Computed values

(CH3)2NNH2* → CH3N(CH2)NH2* + H* on EtCp-precovered Ru(0001) (1.9 EtCp/nm²), surface cell area 1.59 nm² by rev-vdW-DF2 (remark: this method missed its lab check on clean surfaces' barriers; any barrier to entering the layer is left out) => E$_{TS}$ relative to the gas-phase reactant -0.42 eV
the reaction Mo(PhEt)2* → Mo(cyclo[C(CHCH3)CHCHCHCHCH])(PhEt)* + H* on Mo(110) precovered with 9.1 O per nm², 1.75 nm² cell, PhEt: ethylbenzene by RPBE//rev-vdW-DF2 (remark: any barrier to entering the layer is left out) => E$_{TS}$ relative to the gas-phase reactant 1.83 eV